Computed values

1. SrRh2SnSb (P4/nmm): DFT-r2SCAN mean Bader atomic volume of strontium 18.6 Å³, mean Bader atomic volume of rhodium 22.7 Å³, mean Bader atomic volume of tin 21.9 Å³, mean Bader atomic volume of antimony 24.1 Å³